## Be2CaAs2 (P-3m1)
HSE06 hybrid DFT results
calculated band gap: 1.26 eV

## FrRbTl2Cl8 (I-4)
HSE06 hybrid DFT results
calculated band gap: 3.84 eV